NaOCN (Cm), no spin
functional: r2SCAN
computed VBM–CBM gap: 5.12 eV

tetragonal ZnSnAs2(110)/orthorhombic P2O5(100)
functional: r²SCAN+rVV10
separation work: 0.121 J/m^2
d_min (film–substrate): 2.48 Å
interface dipole barrier: 0.121 eV

monoclinic InTaO4(110)/cubic InP(110)
functional: r²SCAN+rVV10 with HSE06 band edges
VBO (film relative to the substrate): -2.58 eV
CBO (film relative to the substrate): 1.40 eV

tetragonal NbPd3(001)/cubic HfW2(111), lattice match 3
functional: r²SCAN+rVV10
separation work: 5.51 J/m^2
d_min (film–substrate): 2.59 Å
Φ(film) − Φ(substrate): -0.339 eV

orthorhombic Ca2SnO4(111)/tetragonal AgAuF4(101)
functional: r²SCAN+rVV10
separation work: 0.968 J/m^2
d_min (film–substrate): 1.99 Å
interface dipole barrier: -1.59 eV

orthorhombic Ti3B4(001)/cubic AlP(110)
functional: r²SCAN+rVV10
d_min (film–substrate): 2.11 Å
interface dipole barrier: -1.20 eV

Ba2HfTiO6 (P4mm, #99)
functional: r2SCAN
ρ_calc: 7.19 g cm⁻³
energy above the convex hull of competing phases: 2 meV per atom
energy of cohesion: 6.75 eV per atom

Pm-3m TlBr(110) on Pm-3m SrTiO3(110)
functional: r²SCAN+rVV10
separation work: 0.842 J/m^2
d_min (film–substrate): 2.78 Å
interface dipole barrier: -0.400 eV

AlAs0.125Sb0.875/In0.125Al0.875Sb, pseudomorphic on Al0.75Ga0.25Sb(001)
functional: HSE06+SOC
CBO (second layer relative to the first layer): 0.0974 eV
VBO (first layer relative to the second layer): -0.123 eV
computed bandgap of the first layer: 1.44 eV
computed bandgap of the second layer: 1.42 eV

R-3m Sb2Te3(0001) on I4/mmm Ca4P2O(001)
functional: r²SCAN+rVV10
separation work: 0.499 J/m^2
d_min (film–substrate): 3.18 Å
interface dipole barrier: 1.16 eV

hexagonal MgMoN2(0001)/hexagonal WSe2(0001)
functional: r²SCAN+rVV10
separation work: 0.797 J/m^2
d_min (film–substrate): 2.76 Å
interface dipole barrier: -0.810 eV

tetragonal ZnSb2O6(100)/tetragonal SnO2(100)
functional: r²SCAN+rVV10
separation work: 3.22 J/m^2
d_min (film–substrate): 1.99 Å
interface dipole barrier: -0.139 eV

tetragonal KN3(101)/monoclinic In2Ge2O7(110)
functional: r²SCAN+rVV10
separation work: 0.660 J/m^2
d_min (film–substrate): 2.18 Å
interface dipole barrier: -0.818 eV

cubic K3OI(100)/cubic SrTiO3(110), lattice match 3
functional: r²SCAN+rVV10
separation work: 0.581 J/m^2
d_min (film–substrate): 2.32 Å
interface dipole barrier: -1.59 eV

P6/mmm ThNi2(10-11) on F-43m GaN(110)
functional: r²SCAN+rVV10 with HSE06 band edges
remark: this method failed a lab check: a barrier's change between two metals on one substrate
φ_Bn: 1.03 eV
φ_Bp: 1.97 eV

tetragonal Zr2Ni(101)/tetragonal Sr2ZnN2(110)
functional: r²SCAN+rVV10
d_min (film–substrate): 1.92 Å
interface dipole barrier: 1.35 eV

cubic Fe(100)/cubic CdS(100), lattice match 2
functional: r²SCAN+rVV10 with HSE06 band edges
remark: this method failed a lab check: a barrier's change between two metals on one substrate
φ_Bn: 0.339 eV
φ_Bp: 1.77 eV

NbZr/a-Al2O3 interface
functional: r²SCAN with HSE06 band edges
remark: a learned potential made the glass; doubtful
φ_Bp: 4.58 eV

P43212 SiO2(001) on F-43m BN(110)
functional: r²SCAN+rVV10
separation work: 2.38 J/m^2
d_min (film–substrate): 1.41 Å
interface dipole barrier: 2.23 eV

trigonal Co2AlSi2(11-20)/tetragonal FePd(100), lattice match 2
functional: r²SCAN+rVV10
separation work: 3.39 J/m^2
d_min (film–substrate): 2.27 Å
Φ(film) − Φ(substrate): 1.06 eV

Im-3m Li(111) on P-62m Pd2Si(0001), fit 2
functional: r²SCAN+rVV10
separation work: 2.34 J/m^2
d_min (film–substrate): 2.48 Å
Φ(film) − Φ(substrate): -1.56 eV

GaP(110) with a Ni2Si overlayer
functional: r2SCAN
energy per unit interface area: 1.19 J/m^2

YSc3O6 (P21/m, #11)
functional: r2SCAN
K_0: 182 GPa

I-42d AgGaS2(101) on P63/mmc AgAlO2(10-10)
functional: r²SCAN+rVV10 with HSE06 band edges
VBO (film relative to the substrate): 0.922 eV
CBO (film relative to the substrate): 0.317 eV

Ta4GaC3 (P63/mmc, #194)
functional: r2SCAN
shear modulus G: 158 GPa
Young's modulus: 393 GPa

Pm-3m MgAg(100) on Fdd2 Sr3As4(110)
functional: r²SCAN+rVV10
d_min (film–substrate): 2.63 Å
interface dipole barrier: 1.60 eV

CoNi/a-HfO2 interface
functional: r²SCAN with HSE06 band edges
remark: a learned potential made the glass; doubtful
φ_Bp: 3.53 eV

tetragonal AlInP2(100) [zincblende (110)]/monoclinic Ag2SiS3(001)
functional: r²SCAN+rVV10 with HSE06 band edges
VBO (film relative to the substrate): 0.483 eV
CBO (film relative to the substrate): 0.162 eV

SiC(110) [F-43m]/cubic SrN2O6(110)
functional: r²SCAN+rVV10
separation work: 1.17 J/m^2
d_min (film–substrate): 1.49 Å
interface dipole barrier: 1.53 eV

Fm-3m Pt(111) on Pna21 BeSiN2(010), fit 3
functional: r²SCAN+rVV10
remark: this method failed a lab check: work of separation
separation work: 2.70 J/m^2

TiCuGeAs (P4/nmm), (112) surface
functional: r2SCAN
work function Φ: 4.58 eV

P2/c GdTaO4(001) on P-4m2 Si3Ge(112) [diamond structure (110)]
functional: r²SCAN+rVV10
separation work: 1.20 J/m^2
d_min (film–substrate): 1.72 Å
interface dipole barrier: -1.19 eV